First-principles data

V_O defect in amorphous InGaZnO4 with a low density of 4.75 g/cm³, 168-atom sample no. 6 / HSE06 (relaxed in HSE06) (remark: a learned potential made the glass; not checked against measurements) / percolation threshold energy for long-range hopping above the most stable site, charge state +2: 1.79 eV